Computed values

crystal  symmetry  case  functional  remark  surface formation energy [J/m^2]
Sc2CsS3(0001) surface  P-3m1  -  PBEsol  -  0.35
Ca8Ga12O25(O2)  Cmm2  (221) surface  r2SCAN  perhaps lowered by a distortion  1.21
Cs5Ge3(001) surface  P-4b2  -  r2SCAN  -  0.05
Ba4Pt3Si20  Pm-3n  (110) surface  r2SCAN  -  0.94